DFT results

Formula & Symmetry & System & Functional & Result \\
\hline
GaTi$_{3}$C & C2/m & (110) surface, 11.8 Å film & OFR2 & electronic DOS in a window of about ±0.2 eV centered on the Fermi energy 0.769 states/eV per atom \\
MoV$_{3}$ & Fm$\bar{3}$m & (110) surface, 4.2 Å film & r2SCAN+SOC & E$_{vac}$ − E$_{F}$ 4.7 eV \\